W3Si4 (I4/mmm) by DFT-LDA -> B0 254 GPa
InNbHf2 (Cmcm) by r2SCAN meta-GGA -> B0 122 GPa
NdOSe (Cmce) by r2SCAN+D4 -> B0 97 GPa
Ta2SiAs3 (P-4m2) by r2SCAN meta-GGA -> B0 157 GPa
Be3Ni5 (P4/mmm) by r2SCAN meta-GGA -> B0 205 GPa
Co2SrO4 (P2_1/m) by r2SCAN meta-GGA -> B0 170 GPa
Mn3Mo3B8 (Pmm2) by r2SCAN meta-GGA -> B0 230 GPa
NiEr2BaO5 (Immm) by r2SCAN+U -> B0 152 GPa
Ca5Au4 (P21/c) by r2SCAN meta-GGA -> B0 45 GPa
ordered CdSe0.8S0.2 (I-4m2) by r2SCAN meta-GGA -> B0 53 GPa
Ni6Fe5Ge (P4/mmm) by r2SCAN meta-GGA -> B0 188 GPa
Pt5Mg3 (Cmmm) by r2SCAN+rVV10 -> B0 176 GPa
Zr3Sb (I-4) by r2SCAN+rVV10 -> B0 113 GPa
TaRaSe3 (P6_3/mmc) by r2SCAN+rVV10 -> B0 51 GPa
MnGdO4 (I4_1/amd) by r2SCAN+U -> B0 130 GPa
CdPo (F-43m) by r2SCAN meta-GGA -> B0 35 GPa